Calculated properties

RPBE-D3//r2SCAN+rVV10 predicts that SiMe3(NHSiMe3) adsorbed on fluorinated rutile SnO2(110), with 4.7 terminal F and 4.7 bridging F per nm² (adsorbed as the whole molecule, 0.78 per square nanometre) (remark: not checked against measurements; the gap nearly closes, so it's sensitive to the cell and method; depends on the slab's thickness) has an adsorption energy, negative when adsorption is favourable of -1.17 eV. rev-vdW-DF2 gives O$_{3}$ on CO-precovered Ir(111) (7.8 CO/nm²) (surface cell area 1.03 nm²) (remark: this method missed its lab check on clean surfaces; the layer rearranges into a higher form than its reference, and a lower one may exist; an adsorbed state may be short-lived; it may split as it lands) a surface binding energy of the adsorbate, E$_{b}$ (negative if bound) of -2.31 eV and an adsorption energy penalty vs. the clean surface (positive = weaker binding) of 0.37 eV.